At the PET-OMat-S (machine-learned potential) level, In2GaAlP4 in I-4 shows an enthalpy of mixing ΔH_mix from the I4̄2m end members In₃AlP₄ and Ga₃AlP₄ of 2.070 meV/atom.